We ran r²SCAN ΔSCF on r²SCAN+rVV10 geometries on an I atom (in HHfI2O; bonded to Hf, and to Hf of the surface; accepting an H bond from O) of the adsorbed product of the step O-HfI3* + H2O → O-HfI2(OH)* + HI (earlier: HfI4 binds at O-H and loses I as HI) on monoclinic HfO2(-111) hydroxylated to 2.3 bridged and 2.3 terminal OH groups/nm² (0.76 nm⁻² coverage) (remark: its lab check passed, but had no case like this; the product may have lower forms) and found that its core-level I 3d5/2 binding energy (from the vacuum level of the adsorbate-free surface, calibrated to one measured line) is 624.26 eV.

We ran DFT (PBEsol) on the band of the Si-O stretch of O bonded to three Al and Si (mixed with the skeletal bend at Al bonded to six O; symmetric Al-O stretch of O bonded to three Al and Si; one mode per cell) at the reacting site after the step SiMe3(NMe2) → SiMe3* + NMe2* on clean (0001) face of α-phase Al2O3 (cell area 1.4 nm²) (remark: not checked against measurements; the product may have lower forms; less sure, as it couples to atoms that were held; rough, from few k-points) and found that its infrared intensity (per cell, summed over both in-plane directions) is 83 km/mol.

We ran RPBE + transition-state theory with r²SCAN vibrations on pentatungsten trisilicide (W5Si3) (space group I4/mcm) (0.2 atomic percent excess silicon) (remark: the same calculation in r2SCAN missed its lab check on diffusion in compounds; leaves out a mechanism that could be faster; a lower path may exist) and found that its Arrhenius activation energy at 300 °C of the net-transport (not tracer) diffusivity of whole formula units (along c) is 2.72 eV, its log10 of the net-transport (not tracer) diffusivity of whole formula units in cm²/s at 100 °C (along c) is -39.1, its log10 of the net-transport (not tracer) diffusivity of whole formula units in cm²/s at 300 °C (along c) is -26.3 and its log10 of the net-transport (not tracer) diffusivity of whole formula units in cm²/s at 400 °C (along c) is -22.7.

We ran PBE0-D3(BJ)/SMD//B3LYP-D4 on Si-Si bond cleavage by aqueous HF in the SiH2(OH)-Si(SiH3)2GeH3 cluster model of SiGe (3 additional explicit water molecules, 1 M etchant, associative mechanism) (remark: this method missed its lab check; in ωB97M-V/SMD it lies below a neighboring minimum, so is no barrier from that side) and found that its Gibbs energy of the third transition state relative to the separated reactants (H transfer, 25 °C) is 46.3 kJ/mol.

We ran RPBE on r²SCAN+rVV10 geometries on a polar Pca2_1 Hf0.5Zr0.5O2(001) slab between the (110) faces of two tungsten electrodes shorted together (8 cation planes thick, ordered alloy, bcc W strained to fit the film, abrupt single-domain model, polarization counted from cubic fluorite, with 1 O added for each outermost cation at its top interface, polarized away from the top interface) (remark: not checked against measurements) and found that its out-of-plane electric field in the film (negative if it opposes the polarization) is -0.9 MV/cm.

We ran PBEsol on HSE06 geometries on an O-vacancy complex in carbon (C) (space group Fd-3m) (charge -2, spin 1, about Cs symmetry, nucleus: C with 4 C at 1.54 to 1.55 Å, 4.42 Å from the atom with the most spin, mean of 2 alike) and found that its isotropic ¹³C hyperfine coupling a is 14.3 MHz, its axial ¹³C hyperfine coupling b (A∥ = a + 2b) is 1.69 MHz and its net spin on the atom (in its Voronoi cell) is 0.027 electrons.

When Zn–Cl bond scission of ZnCl* to Zn* + Cl* over Mo(110) is calculated with harmonic transition-state theory on optB88-vdW//rev-vdW-DF2 (remark: the same calculation in rev-vdW-DF2 missed its lab check on barriers), the log10 of the forward rate constant in s⁻¹ (200 °C) is 12.0, the log10 of the forward rate constant in s⁻¹ (300 °C) is 12.1, the log10 of the forward rate constant in s⁻¹ (400 °C) is 12.2 and the log10 of the backward rate constant in s⁻¹ (300 °C, per site at unit coverages) is 7.4.

When thermal ALD of RuAl on Al-terminated RuAl(100) from [RuCl2(CO)3]2, then AlH3(N(CH3)3) (doses: 10 Pa for 2 s then 100 Pa for 10 s, with 5 s purges) is calculated with a mean-field microkinetic model on rev-vdW-DF2 (worse than guessing on published processes) (remark: this model missed its lab check; growth from the precursor alone may be false; the model has no sink for the precursor's carbon, so any that stays limits growth; some by-products' volatility is assumed; no growth of RuAl, with solid C favoured; that may be false, as this functional puts deposition too far uphill; not yet steady), the net Al growth per cycle (100 °C) is 0.00 atoms/nm² and the net Ru growth per cycle (100 °C) is 0.00 atoms/nm².

When AgMo6S8 Chevrel phase (r2SCAN-relaxed structure) is calculated with r²SCAN + Boltzmann transport with a constant mean free path (remark: this method missed its lab check; the bands' parts of the mean Hall coefficient nearly cancel, so unequal scattering could change even its sign), the ordinary weak-field Hall coefficient at 295 K (negative if electron-like) (field along a) is -0.040 ×10⁻¹⁰ m³/C, the ordinary weak-field Hall coefficient at 295 K (negative if electron-like) (field along c) is -0.783 ×10⁻¹⁰ m³/C and the ordinary weak-field Hall coefficient at 295 K (negative if electron-like) (averaged over directions) is -0.287 ×10⁻¹⁰ m³/C.

We ran DFT (r2SCAN) on Ni migration by the vacancy mechanism in Ta (space group Im-3m) (on Ta's site, paired with a vacancy of Ta) and found that its Bader charge of Ni (in the lowest state) is -1.05 e, its magnetic moment of Ni (in the lowest state) is 0.0 μB, its relaxation volume (in the lowest state) is -15.4 Å³ and its shortest Ni-Ta distance (in the lowest state) is 2.80 Å.

We ran optB88-vdW//rev-vdW-DF2 on an adlayer of NO on Sc/Si-terminated ScSi(010) (axes c < a < b) (1.16 nm² cell) (remark: not checked against measurements; at best metastable in rev-vdW-DF2) and found that its mean adsorption energy per adsorbate (negative if bound) (0.9 per nm²) is -3.59 eV.

When the reaction Ru(PhEt)(Et-chd) → Ru(PhEt)* + Et-chd* (Ru(PhEt)(Et-chd) = (1-ethyl-1,4-cyclohexadiene)(ethylbenzene)ruthenium) at a full inhibitor layer of 3-hexyne (bound by hexyne → C6H9* + ½ H2; 2.8 per nm²), less one molecule per cell, on pristine TiN(100) (1.78 nm² periodic slab, gas held at 10 Pa) is calculated with transition-state theory on rev-vdW-DF2//r²SCAN+rVV10 (remark: not checked against measurements; a spectator ligand has slipped on or left its metal; from a constrained structure, not a true saddle; with estimated vibrations), the Arrhenius activation energy of the reaction from the adsorbed state (250 °C) is 2.31 eV, the log10 of the rate constant of the reaction from the adsorbed state in s⁻¹ (250 °C) is -8.3, the log10 of the reverse rate constant in s⁻¹ (250 °C) is -13.0 and the log10 of the reaction probability per collision (250 °C) is -20.3.

When the reaction NH2* + butanal → N=C4H8* + H2O on a-Si3N4 slab terminated by NH2 (4.3 nm⁻²) and NH (4.3 nm⁻²) (1.16 nm² periodic slab, gas held at 10 Pa) is calculated with transition-state theory on r²SCAN+rVV10 (remark: this method missed its lab check on sticking probabilities; its edge-sharing tetrahedra may be unusually reactive; one patch of a glass that a learned potential made; the slab has a lower form; with estimated vibrations), the log10 of the prefactor of the reaction from the adsorbed state in s⁻¹ (250 °C) is 11.2 and the log10 of the rate constant of the reaction from the adsorbed state in s⁻¹ (250 °C) is -3.0.

We ran HSE06 (relaxed in HSE06) + transition-state theory with r²SCAN prefactors on O-vacancy defect in an a-In-Zn-O film composition of In:Zn = 1:2 (atomic) (structure 6, 156 atoms per cell) (remark: a learned potential made the glass; not checked against measurements; the highest saddle's energy is only estimated) and found that its log10 of the defect's diffusivity in cm²/s (charge +2, at 100 °C) is -17.7, its log10 of the defect's diffusivity in cm²/s (charge +2, at 200 °C) is -14.0, its log10 of the defect's diffusivity in cm²/s (charge +2, at 300 °C) is -11.7 and its log10 of the defect's diffusivity in cm²/s (charge +2, at 400 °C) is -10.2.

We ran r²SCAN + T-matrix and Boltzmann transport on B substituting for P in zinc-blende gallium monophosphide (space group F-43m) (net charge -2 per defect, number density 1 x 10^20/cm^3, scattering by free charge carriers excluded) (remark: this method missed its lab check on dopants that give free carriers; the defect's scattering is probably a little low) and found that its lattice thermal conductivity at 300 K (with only the defect's force-constant change) is 78.8 W/(m K).

When the reaction AsH3(g) → AsH2* + H* (dissociative adsorption; AsH2 goes to the Si atom and H to the P atom) at the two atoms of one dimer (bare Si and bare P) on bare Si(001)-2×1 surface (2.36 nm² surface cell) is calculated with r²SCAN+rVV10 (remark: this method missed its lab check on barriers; the adsorbed state is at another site), the activation barrier (from the adsorbed state) is 0.95 eV.